Computed values

Task: estimate the HSE06 result for the (N_S–F_S) defect complex in 2H-molybdenum disulfide (2H, expt. lattice, q = 0, defect point group C_3v).
Answer: mean N–Mo distance (defect N to 3 Mo neighbours) 1.965 Å and mean F–Mo distance (defect F to 3 Mo neighbours) 2.261 Å